First-principles data

gaseous AsPhCl2, name: dichloro(phenyl)arsine; G0W0@ωB97X-D3(BJ)//ωB97X-D3(BJ); ionization energy of occupied level 1, counted from the highest, degenerate levels grouped: 9.7 eV; ionization energy of occupied level 2, counted from the highest, degenerate levels grouped: 9.9 eV; ionization energy of occupied level 3, counted from the highest, degenerate levels grouped: 11.3 eV; ionization energy of occupied level 4, counted from the highest, degenerate levels grouped: 11.5 eV; ionization energy of occupied level 5, counted from the highest, degenerate levels grouped: 11.7 eV; ionization energy of occupied level 6, counted from the highest, degenerate levels grouped: 12.5 eV